{"formula": "interstitial C at the metastable form of the coincidence interface of NiAl(110) with N-terminated wurtzite AlN(000-1)", "case": "most favorable segregation site, 1 solute per 0.93 nm², supercell with 8:11 surface cells, rotation angle 12.4°, in-plane strains in AlN of 3.7% and -2.7%", "xc": "r²SCAN", "remark": "an idealized interface, with no sites tried inside the AlN; the clean interface may be only metastable", "nearest Ni neighbor distance of the C solute [Å]": 1.79, "nearest Al neighbor distance of the C solute [Å]": 2.08, "Bader charge of the carbon solute [e]": -1.19, "V_Vor(C solute) [Å^3]": 9.5}